Q: What does r2SCAN with HSE06 band edges give for largely disordered Ir3La on amorphous HfO2 with 4.5 O/nm² between them (remark: a learned potential made the glass; doubtful)?
A: The p-type SBH is 3.57 eV.

Task: estimate the r2SCAN+rVV10 result for Ir(001) on ReO3(110) (rhenium trioxide structure).
Answer: interfacial distance 1.44 Å

Q: What does r2SCAN give for NiSi2(111) contact to Si(111) in the type-A epitaxial orientation, with indium substituted for silicon at the interface (1.95×10¹⁴ atoms/cm²) (remark: an idealized interface; this method failed its lab check)?
A: The electron Schottky barrier height is 0.57 eV and the p-type Schottky barrier height is 0.21 eV.

Q: What does r2SCAN+rVV10 give for Mo2N(101) (I4_1/amd) covered by HfRu(110) (Pm-3m)?
A: The minimum interfacial distance is 2.32 Å and the work function of the film minus that of the substrate is 0.91 eV.